Computed values

formula & symmetry & case & theory & remark & result \\
\hline
Ia-3 Sc2O3(100) on P42/mnm SnO2(100) & - & - & r2SCAN+rVV10 with HSE06 band edges & - & valence offset (film less substrate) 0.924 eV; conduction offset (film less substrate) 3.76 eV \\
antifluorite Ir2P(100)/monoclinic Ba2ZnO3(001) interface & - & - & r2SCAN+rVV10 & this method failed a lab check: work of separation & work of separation 1.62 J/m² \\
tetragonal Cr3Sr2As2O2 & I4/mmm & - & DFT (r2SCAN) & - & volume 17.0 Å³/atom \\
Zn3Lu/amorphous SiO2 interface & - & - & DFT (r2SCAN) & a learned potential made the glass & effective work function 3.62 eV; work function of the parted electrode 3.37 eV; unrelaxed work of separation 1.26 J/m² \\
Fm-3m Ag(111) on R-3m Ba3Nb2O8(0001) & - & - & r2SCAN+rVV10 with HSE06 band edges & this method failed a lab check: a barrier's change between two metals on one substrate & electron barrier 3.77 eV; hole barrier 2.42 eV \\
antifluorite Na2O(111)/InSe(0001) [P-6m2] interface & - & - & r2SCAN+rVV10 & - & work of separation 0.332 J/m²; shortest distance across 3.30 Å; interface dipole -1.14 eV \\
GaSb–In0.875Ga0.125As0.8125Sb0.1875 heterointerface, (001) orientation, at the in-plane lattice constant of GaSb & - & - & HSE06 + spin-orbit coupling & - & electron barrier from the first layer into the second -0.837 eV; hole barrier from the first layer into the second 0.395 eV; calculated first layer's gap 0.589 eV; calculated second layer's gap 0.147 eV \\
Sm/CdZnTe2(001) contact & - & - & r2SCAN with HSE06 band edges & this method failed a lab check: a barrier's change between two contacts on one III–V crystal; this method failed a lab check: a barrier's change between two nitrides or other such compounds on Si or Ge; 4f levels left out & electron barrier 0.179 eV; hole barrier 1.30 eV \\
cubic ZrOS(110)/cubic CsHgF3(110) interface & - & - & r2SCAN+rVV10 & - & work of separation 1.46 J/m²; shortest distance across 2.01 Å; interface dipole 0.604 eV \\
delafossite PtCoO2(01-12)/hexagonal Ti(10-10) interface & - & - & r2SCAN+rVV10 & - & work of separation 4.68 J/m²; shortest distance across 1.97 Å; contact potential 1.11 eV \\
Pnma LaLuO3(100) on R-3m NaInS2(10-14) & - & - & r2SCAN+rVV10 & - & work of separation 0.860 J/m²; shortest distance across 2.15 Å; interface dipole -0.338 eV \\
Tc/amorphous HfO2 interface & - & - & r2SCAN with HSE06 band edges & a learned potential made the glass; doubtful & hole barrier 3.83 eV \\
Ta3Sn/amorphous HfO2 interface & - & - & r2SCAN with HSE06 band edges & a learned potential made the glass; doubtful & hole barrier 3.74 eV \\
monolayer ZrSe2 on HfTe2 & - & - & r2SCAN+rVV10 with HSE06 band edges & this method failed a lab check: a barrier's change between two contacts, against spectra & electron barrier 0.241 eV; hole barrier 0.801 eV \\
Pnma YF3(010) on Pm-3m Mg3NF3(100) & - & - & r2SCAN+rVV10 with HSE06 band edges & - & valence offset (film less substrate) -4.96 eV; conduction offset (film less substrate) -0.131 eV \\
Ir(111)/monolayer PdSe2 junction & - & - & r2SCAN+rVV10 & the sheet didn't stay whole & unrelaxed work of separation 3.03 J/m²; spacing 2.17 Å; work function of the contact 5.63 eV; change of vacuum level on adding the sheet -0.430 eV \\
LaPtGe2 & Immm & (105) surface & DFT (r2SCAN) & - & surface energy 0.93 J/m2 \\
CoSi on GaAs(001) & - & - & DFT (r2SCAN) & - & interface energy 1.89 J/m² \\
F-43m InSb(110) on P42/mnm SnO2(100), fit 4 & - & - & r2SCAN+rVV10 with HSE06 band edges & - & valence offset (film less substrate) 3.27 eV; conduction offset (film less substrate) 0.502 eV \\
tetragonal RbAgO(100)/ilmenite-type CaSnO3(0001) interface & - & - & r2SCAN+rVV10 & - & work of separation 0.653 J/m²; shortest distance across 2.21 Å; interface dipole -0.0726 eV \\
cubic PbTe(100)/tetragonal CdZnTe2(100) [zincblende (110)] junction & - & - & r2SCAN+rVV10 with HSE06 band edges & - & valence offset (film less substrate) 0.130 eV; conduction offset (film less substrate) -1.01 eV \\
Cc Ga2Se3(010) on Amm2 BaTiO3(010) & - & - & r2SCAN+rVV10 with HSE06 band edges & - & valence offset (film less substrate) 2.46 eV; conduction offset (film less substrate) 1.00 eV \\
tetragonal MgF2(110)/orthorhombic BaMgF4(010) interface & - & - & r2SCAN+rVV10 & - & work of separation 0.587 J/m²; shortest distance across 2.02 Å; interface dipole 2.11 eV \\
FeZr on amorphous HfO2 & - & - & r2SCAN with HSE06 band edges & a learned potential made the glass; doubtful & hole barrier 4.31 eV \\